gas-phase ion-pair formation e⁻ + SiH(OMe) → Si(OMe)⁺ + H⁻ + e⁻ by B2GP-PLYP-D3(BJ)//ωB97X-D3(BJ) (remark: not checked against measurements) -> 0 K thermochemical threshold energy 8.72 eV
the gas-phase ion-pair formation e⁻ + InMe(iBu) → InMe⁻ + iBu⁺ (rearranged) + e⁻ by CCSD(T)//ωB97X-D3(BJ) (remark: not checked against measurements) -> 0 K thermochemical threshold energy 7.38 eV
dissociative electron attachment to gas-phase CH$_2$FI yielding H⁻ and CHFI by B2GP-PLYP-D3(BJ)//ωB97X-D3(BJ) (remark: not checked against measurements) -> 0 K thermochemical threshold energy 3.61 eV
gas-phase dissociative electron attachment e⁻ + Si2H5(NiPr2) → SiH3SiH2NCH(CH3)2⁻ + iPr, parent molecule: (diisopropylamino)disilane by r2SCAN-D4//ωB97X-D3(BJ) (remark: not checked against measurements) -> 0 K thermochemical threshold energy 1.02 eV
the gas-phase dissociative ionization e⁻ + GaBr3(NHMe2) → GaBr3 + HNMe2⁺ + 2 e⁻ by PBE0-D3(BJ)//ωB97X-D3(BJ) (remark: not checked against measurements) -> 0 K thermochemical threshold energy 9.57 eV
gas-phase dissociative electron attachment e⁻ + InHMe2 → InMe2 + H⁻ by ωB97M-V//ωB97X-D3(BJ) (remark: not checked against measurements) -> 0 K thermochemical threshold energy 2.29 eV
gas-phase dissociative ionization e⁻ + GeHMe2Cl → GeMe2Cl⁺ + H + 2 e⁻ by B2GP-PLYP-D3(BJ)//ωB97X-D3(BJ) (remark: not checked against measurements) -> 0 K thermochemical threshold energy 10.36 eV
dissociative electron capture by gaseous TiCl$_4$(OH$_2$) to form the TiCl$_4$⁻ anion and neutral H$_2$O by r2SCAN-D4//ωB97X-D3(BJ) (remark: not checked against measurements) -> 0 K thermochemical threshold energy -2.12 eV
gas-phase DI channel e⁻ + InH$_2$I → 2e⁻ + InH$_2$⁺ + I by r2SCAN-D4//ωB97X-D3(BJ) (remark: not checked against measurements) -> 0 K thermochemical threshold energy 9.83 eV
gas-phase ion-pair formation e⁻ + InMe2(OH2) → InMe(OH2)⁺ + CH3⁻ + e⁻ by CCSD(T)//ωB97X-D3(BJ) (remark: not checked against measurements) -> 0 K thermochemical threshold energy 7.88 eV
gas-phase dissociative electron attachment e⁻ + Rh(EtCp)(cod) → Rh(cod)⁻ + EtCp, cod: 1,5-cyclooctadiene by PBE0-D3(BJ)//ωB97X-D3(BJ) (remark: not checked against measurements; a ground state's spin is unsure) -> 0 K thermochemical threshold energy 3.89 eV
the gas-phase ion-pair formation e⁻ + CHFClBr → CFClBr⁺ + H⁻ + e⁻ by PBE0-D3(BJ)//ωB97X-D3(BJ) (remark: not checked against measurements) -> 0 K thermochemical threshold energy 11.46 eV
the gas-phase dissociative ionization e⁻ + Ti(NMe2)(OH)3 → Ti(OH)3 + NMe2⁺ + 2 e⁻ by r2SCAN-D4//ωB97X-D3(BJ) (remark: not checked against measurements; a ground state's spin is unsure; the ion is taken intact, though it has a lower isomer) -> 0 K thermochemical threshold energy 11.70 eV
dissociative electron attachment to gas-phase SnH$_3$(SH) yielding H⁻ and SnH$_2$(SH) by r2SCAN-D4//ωB97X-D3(BJ) (remark: not checked against measurements) -> 0 K thermochemical threshold energy 2.28 eV
the gas-phase dissociative ionization e⁻ + GaMeBr2 → GaMeBr + Br⁺ + 2 e⁻ by CCSD(T)//ωB97X-D3(BJ) (remark: not checked against measurements) -> 0 K thermochemical threshold energy 15.47 eV
gas-phase dissociative electron attachment e⁻ + Mn(MeCp) → Mn + MeCp⁻ by r2SCAN-D4//ωB97X-D3(BJ) (remark: not checked against measurements) -> 0 K thermochemical threshold energy 1.24 eV
the gas-phase ion-pair formation e⁻ + AlH(OH) → AlH⁺ + OH⁻ + e⁻ by CCSD(T)//ωB97X-D3(BJ) (remark: not checked against measurements) -> 0 K thermochemical threshold energy 10.52 eV
TiCl$_2$ + H⁺ + 2e⁻ channel in the electron ionization of gas-phase TiHCl$_2$ by r2SCAN-D4//ωB97X-D3(BJ) (remark: not checked against measurements) -> 0 K thermochemical threshold energy 16.11 eV
the gas-phase dissociative ionization e⁻ + HfCl2(NMe2) → HfCl2 + NMe2⁺ + 2 e⁻ by CCSD(T)//ωB97X-D3(BJ) (remark: not checked against measurements; spin-contaminated; a ground state's spin is unsure; the ion is taken intact, though it has a lower isomer) -> 0 K thermochemical threshold energy 13.05 eV
gas-phase ion-pair formation e⁻ + Ga(OEt) → Ga⁺ + OEt⁻ + e⁻ by CCSD(T)//ωB97X-D3(BJ) (remark: not checked against measurements) -> 0 K thermochemical threshold energy 8.46 eV
gas-phase ion-pair formation e⁻ + Ta(NtBu)F → TaF⁻ + NtBu⁺ (rearranged) + e⁻ by B2GP-PLYP-D3(BJ)//ωB97X-D3(BJ) (remark: not checked against measurements) -> 0 K thermochemical threshold energy 11.69 eV
the gas-phase ion-pair formation e⁻ + SnMe(NH2) → Sn(NH2)⁺ + CH3⁻ + e⁻ by ωB97M-V//ωB97X-D3(BJ) (remark: not checked against measurements) -> 0 K thermochemical threshold energy 9.00 eV
reaction CF$_3$CF=CH$_2$(g) + e⁻ → CH$_2$CFCF$_2$⁺(g) + F(g) + 2e⁻, parent molecule: 2,3,3,3-tetrafluoropropene by ωB97M-V//ωB97X-D3(BJ) -> 0 K thermochemical threshold energy 13.01 eV
gas-phase dissociative electron attachment e⁻ + InPhCl2 → InPhCl + Cl⁻ by B2GP-PLYP-D3(BJ)//ωB97X-D3(BJ) (remark: not checked against measurements) -> 0 K thermochemical threshold energy 0.39 eV